DFT results

According to HSE06, Nb8Au (I4/mmm) (+2% biaxial strain in the (001) plane) has a theoretical band gap of 0.00 eV. At the GW (G0W0 from PBEsol) level, CaCdC₂O₆ (R3̄) shows a theoretical band gap of 5.93 eV. According to HSE06, CrAu₂ (Pnma) (under an applied pressure of 12 GPa) has a theoretical band gap of 0.00 eV. According to PBEsol0, MgAg₂SiTeSe₃ (Cm) (ordered Cm structure with 67% unlike-atom pairs) has a theoretical band gap of 2.10 eV.